Calculated properties

When triclinic C$_{20}$H$_{16}$ (#2) (pressure: 4.5 GPa) is calculated with r2SCAN+D3(BJ) (remark: doubtful), the harmonic average of the effective mass of holes over crystal directions is 2.109 mₑ.